Simulation summary

Fe2CoPt2MnNi2 in C2/m / MACE-MPA-0 (machine-learned potential) / compression modulus 193 GPa